Calculated properties

crystal & space group & functional & result \\
\hline
Sc4N2O3 & C2/m & PET-OMat-S+D3(BJ) (machine-learned potential) & VRH shear modulus G 84.19 GPa; Young's modulus E in the Hill approximation 212.5 GPa; ν_VRH 0.262; longitudinal wave velocity of the polycrystalline aggregate 8.270 km/s; transverse elastic wave velocity in the polycrystal 4.694 km/s; Debye temperature (elastic) 672.1 K \\
Ga₃Al₂As₂Sb₃ & R3m, #160 & DFT (PBEsol) & VRH shear modulus G 34.37 GPa; Young's modulus E in the Hill approximation 86.35 GPa; elastic tensor component C11 111.1 GPa; elastic tensor component C12 36.30 GPa; elastic tensor component C13 29.58 GPa \\
AgAlCl3Br & P1 & SevenNet-0+D3(BJ) (machine-learned potential) & VRH shear modulus G 4.20 GPa; Young's modulus E in the Hill approximation 11.35 GPa; ν_VRH 0.351; longitudinal wave velocity of the polycrystalline aggregate 2.387 km/s; transverse elastic wave velocity in the polycrystal 1.143 km/s; Debye temperature (elastic) 126.5 K \\
Hg3ZnTe4 & I-42m & GAM & VRH shear modulus G 13.25 GPa; Young's modulus E in the Hill approximation 34.30 GPa; elastic tensor component C11 39.02 GPa; elastic tensor component C12 22.41 GPa; elastic tensor component C13 22.35 GPa; elastic tensor component C33 38.59 GPa \\
Ga3AlN2P2 & Cmm2 & PET-OMAD-S (machine-learned potential) & VRH shear modulus G 61.27 GPa; Young's modulus E in the Hill approximation 156.4 GPa; ν_VRH 0.276; empirical Vickers hardness estimate 9.252 GPa; longitudinal wave velocity of the polycrystalline aggregate 6.675 km/s; transverse elastic wave velocity in the polycrystal 3.710 km/s \\
W₂MoSi₆ & C222, #21 & DFT (r2SCAN) & VRH shear modulus G 165.3 GPa; Young's modulus E in the Hill approximation 400.9 GPa; ν_VRH 0.212; longitudinal wave velocity of the polycrystalline aggregate 7.197 km/s; transverse elastic wave velocity in the polycrystal 4.349 km/s; Debye temperature (elastic) 603.5 K \\
In₄GaN₅ & R3m, #160 & PET-MAD-S 1.6 (machine-learned potential) & VRH shear modulus G 58.11 GPa; Young's modulus E in the Hill approximation 153.8 GPa; elastic tensor component C11 239.7 GPa; elastic tensor component C12 103.2 GPa; elastic tensor component C13 85.38 GPa; elastic tensor component C33 281.4 GPa \\
Hf₃Cu₂Zn & P4/mmm, #123 & PET-OMat-S (machine-learned potential) & VRH shear modulus G 32.10 GPa; Young's modulus E in the Hill approximation 88.37 GPa; elastic tensor component C11 140.0 GPa; elastic tensor component C12 108.2 GPa; elastic tensor component C13 110.3 GPa; elastic tensor component C33 137.2 GPa \\